RPBE//r2SCAN+rVV10 predicts that the reaction GeH2* → GeH* + H* (decomposition of an adsorbed fragment; the group's H moves to a surface Si atom that is two bonds from its site) bridging the two atoms of one dimer (Si and Si) on otherwise clean Si0.5Ge0.5(001)-2×1, strained to the lattice of Si (−2.0%) (2.36 nm² cell) (remark: not checked against measurements; one random arrangement of the alloy; the path was followed in a higher electronic state) has a net energy change on reaction, ΔE of -0.27 eV.

HSE06-D3(BJ)//r2SCAN+rVV10 gives the ligand transfer F* + SiHCl3 → Cl* + SiHFCl2, which hands Cl to a top Zn atom (originally bonded to 4 F and 1 O) on fluorinated w-ZnO(10$\bar{1}$0) (11.9 F/nm²) (1.34 nm² surface cell) (remark: not checked against measurements; the ligand ends on another atom; the surface is metastable, as it has a lower form) a reaction energy from the separated reactants to the separated products of -1.11 eV.